Calculated properties

We ran rev-vdW-DF2 on the surface reaction RuO(Me-amd)(ads) → Ru(Me-amd)(ads) + O(ads) on Ru(101̄5) (Me-amd: N,N'-dimethylacetamidinate) (remark: this method puts whole depositions too far uphill) and found that its energy change of the surface reaction, each species adsorbed on its own is -0.20 eV.